Formula  System  Method  Minimum length of the two newly formed Si-Si bonds in the product state [Å]  Product Si-Si bond distance (longer of the two bonds formed) [Å]
Si(001)-(2×1):Br surface, apart from the reacting sites  reaction Si2H6(g) → SiH3* + SiH3* (dissociative adsorption) at the two atoms of one dimer (bare Si and bare Si), 2.36 nm² cell  r2SCAN+rVV10  2.36  2.36